DFT results

We ran r2SCAN meta-GGA on NbRe (Fd3̄m) and found that its volumetric mass density is 14.42 g/cm3, its decomposition energy (negative if stable) is -46 meV atom⁻¹, its atomisation energy per atom is 7.21 eV/atom and its DOS at the Fermi level is 0.52 per eV per atom. Experiment gives Nb0.5Re0.5 (alloy, σ, P42/mnm) a density of 14.4 g/cm³. We ran r2SCAN meta-GGA on LaIrIn (Pnma) and found that its volumetric mass density is 10.65 g/cm3, its atomisation energy per atom is 5.26 eV/atom and its DOS at the Fermi level is 0.59 per eV per atom. We ran r2SCAN+U on Ca₂V₃O₈ (C2/m) and found that its volumetric mass density is 3.83 g/cm3 and its decomposition energy (negative if stable) is 23 meV atom⁻¹. We ran r2SCAN+rVV10 on MgFe2O4 (Imma) and found that its volumetric mass density is 4.60 g/cm3, its decomposition energy (negative if stable) is -12 meV atom⁻¹ and its atomisation energy per atom is 5.41 eV/atom. In the lab, MgFe2O4 (cubic, Fd-3m) shows a density of 4.5 g/cm³. We ran r2SCAN meta-GGA on Sr₃Al₂Ge₃ (P6̄2m) and found that its volumetric mass density is 4.00 g/cm3, its decomposition energy (negative if stable) is 46 meV atom⁻¹, its atomisation energy per atom is 3.58 eV/atom and its DOS at the Fermi level is 0.30 per eV per atom. We ran r2SCAN meta-GGA on Fe₅Co₄Ga (P6₃/mmc) and found that its volumetric mass density is 8.27 g/cm3, its decomposition energy (negative if stable) is 110 meV atom⁻¹, its atomisation energy per atom is 4.61 eV/atom and its DOS at the Fermi level is 0.52 per eV per atom. When manganese monosulfide (P4̄3m) is calculated with DFT (PBE), the volumetric mass density is 3.30 g/cm3, the decomposition energy (negative if stable) is 20 meV atom⁻¹ and the atomisation energy per atom is 4.11 eV/atom. In experiments on MnS (Fm-3m), the cohesive energy is 773.7 kJ/mol (298 K). In experiments on MnS (rock salt, Fm-3m), the density is 4.0546 g/cm³ (298 K, X-ray density). When K₂LaNpO₆ (I4/m) is calculated with r2SCAN meta-GGA, the volumetric mass density is 5.48 g/cm3, the decomposition energy (negative if stable) is 23 meV atom⁻¹ and the atomisation energy per atom is 5.53 eV/atom. We ran r2SCAN+U on Mn₂TcO₄ (Imma) and found that its volumetric mass density is 5.37 g/cm3. When LiBeP (P4/nmm) is calculated with r2SCAN meta-GGA, the volumetric mass density is 1.99 g/cm3, the decomposition energy (negative if stable) is -127 meV atom⁻¹ and the atomisation energy per atom is 3.59 eV/atom. Experimentally, it has a density of 1.98 g/cm³ (anti-PbFCl type). We ran r2SCAN meta-GGA on LiTlO₂ (I4̄2d) and found that its volumetric mass density is 7.36 g/cm3. We ran r2SCAN+rVV10 on Rb₂PtBr₂Cl₃ (I4/mmm) and found that its volumetric mass density is 4.22 g/cm3, its decomposition energy (negative if stable) is 42 meV atom⁻¹, its atomisation energy per atom is 3.25 eV/atom and its DOS at the Fermi level is 0.04 per eV per atom. We ran r2SCAN+D4 on tungsten hexachloride (Cm) and found that its volumetric mass density is 3.56 g/cm3 and its decomposition energy (negative if stable) is 124 meV atom⁻¹. Experimentally, WCl6 (phase not stated) has a density of 3.52 g/cm³ (hexagonal). We ran r2SCAN meta-GGA on K₂Na₂OCl₂ (I4/mmm) and found that its volumetric mass density is 2.15 g/cm3, its decomposition energy (negative if stable) is 44 meV atom⁻¹ and its atomisation energy per atom is 3.14 eV/atom. When perovskite barium hafnium sulfide is calculated with r2SCAN+rVV10, the volumetric mass density is 5.62 g/cm3, the decomposition energy (negative if stable) is -28 meV atom⁻¹ and the atomisation energy per atom is 5.79 eV/atom. When antiperovskite lithium oxybromide is calculated with DFT (PBE), the volumetric mass density is 3.06 g/cm3, the decomposition energy (negative if stable) is 38 meV atom⁻¹ and the atomisation energy per atom is 3.56 eV/atom. When manganese carbodiimide (R3̄m) is calculated with r2SCAN meta-GGA, the volumetric mass density is 3.46 g/cm3, the decomposition energy (negative if stable) is 6 meV atom⁻¹ and the atomisation energy per atom is 5.41 eV/atom. We ran r2SCAN+U on Rb₇Ni₂F₁₁ (I4/mmm) and found that its volumetric mass density is 4.20 g/cm3 and its decomposition energy (negative if stable) is 2 meV atom⁻¹. When Na₂CoFe₂O₅ (P2₁) is calculated with r2SCAN meta-GGA, the volumetric mass density is 3.80 g/cm3, the decomposition energy (negative if stable) is 43 meV atom⁻¹ and the atomisation energy per atom is 4.67 eV/atom. When Li₃BaMg (Cm) is calculated with r2SCAN meta-GGA, the volumetric mass density is 2.00 g/cm3 and the atomisation energy per atom is 1.71 eV/atom. We ran r2SCAN+U on nickel tetrafluoride (Cmce) and found that its volumetric mass density is 3.92 g/cm3, its decomposition energy (negative if stable) is 96 meV atom⁻¹ and its DOS at the Fermi level is 0.43 per eV per atom. When Fe₃As (Pm3̄m) is calculated with r2SCAN meta-GGA, the volumetric mass density is 7.89 g/cm3, the atomisation energy per atom is 4.27 eV/atom and the DOS at the Fermi level is 0.388 per eV per atom. We ran DFT (PBE) on orthorhombic sodium manganese dioxide and found that its volumetric mass density is 4.09 g/cm3, its decomposition energy (negative if stable) is -54 meV atom⁻¹ and its atomisation energy per atom is 4.53 eV/atom. As measured, it has a density of 4.2 g/cm³ (β). We ran r2SCAN meta-GGA on LiUHf2N4 (I4/mmm) and found that its volumetric mass density is 11.39 g/cm3, its atomisation energy per atom is 6.46 eV/atom and its DOS at the Fermi level is 0.38 per eV per atom. When FeAu(CO3)2 (P-1) is calculated with r2SCAN meta-GGA, the volumetric mass density is 5.26 g/cm3 and the atomisation energy per atom is 5.19 eV/atom. We ran r2SCAN meta-GGA on ecandrewsite (zinc metatitanate) and found that its volumetric mass density is 5.20 g/cm3, its decomposition energy (negative if stable) is 9 meV atom⁻¹ and its atomisation energy per atom is 5.59 eV/atom. When ZnTiO3 (R-3) is measured, the density is 5.16 g/cm³. We ran r2SCAN+rVV10 on LuBN2 (R-3c) and found that its volumetric mass density is 8.57 g/cm3, its decomposition energy (negative if stable) is 82 meV atom⁻¹ and its atomisation energy per atom is 6.82 eV/atom. When tin dichloride difluoride (Cmce) is calculated with r2SCAN meta-GGA, the volumetric mass density is 3.17 g/cm3 and the atomisation energy per atom is 3.44 eV/atom. When ScRhSi₂ (Pnma) is calculated with r2SCAN meta-GGA, the volumetric mass density is 5.61 g/cm3, the decomposition energy (negative if stable) is -40 meV atom⁻¹, the atomisation energy per atom is 5.65 eV/atom and the DOS at the Fermi level is 0.17 per eV per atom. In the lab, it shows a density of 5.62 g/cm³ (ordered YZn3 type, from lattice constants, X-ray diffraction). We ran r2SCAN meta-GGA on silver bismuth selenide (Fd3̄m) and found that its volumetric mass density is 7.91 g/cm3, its decomposition energy (negative if stable) is 0 meV atom⁻¹ and its atomisation energy per atom is 2.87 eV/atom. As measured, AgBiSe2 (P-3m1) has a density of 7.95 g/cm³ (300 K, X-ray density). We ran DFT (PBE) on dilithium tetraborate (C2) and found that its volumetric mass density is 2.91 g/cm3, its decomposition energy (negative if stable) is 83 meV atom⁻¹ and its atomisation energy per atom is 6.19 eV/atom. As measured, Li2B4O7 (tetragonal (4mm), I41cd) has a density of 2.439 g/cm³ (single crystal). We ran r2SCAN+D4 on germanium monotelluride (P6₃mc) and found that its volumetric mass density is 5.61 g/cm3, its decomposition energy (negative if stable) is 56 meV atom⁻¹ and its DOS at the Fermi level is 0.07 per eV per atom. Experiment gives GeTe (rhombohedral, low-temperature, R3m) a density of 6.2 g/cm³ (experimental density).